Computed values

Q: What does r2SCAN give for a neutral carbon vacancy defect (site 4 of 6) in C6NbTa3V2 (P3m1) (48-atom cell)?
A: The density of states N(E) averaged over approximately E_F ± 0.4 eV is 0.403 states/eV per atom.

Q: What does r2SCAN give for a ruthenium-for-zinc substitution in O4SiZn2-II (1 in 16) (remark: doubtful: a missing or small moment may come from starting with too little spin, or none)?
A: The net magnetic moment of the simulation cell (spin only) is 2 μ_B.

Q: What does r2SCAN give for the (100) face of As2Ga2In3Sb3 (I-4m2) (4.4 Å film)?
A: The ionization potential is 4.81 eV.

Task: estimate the vdW-DF2 result for the (11-20) face of AuGaHf4N2 (P-6m2) (8.0 Å film) (remark: doubtful: the k-mesh, or the interpolation on it, may be too coarse).
Answer: density of states N(E) averaged over approximately E_F ± 0.2 eV 0.642 states/eV per atom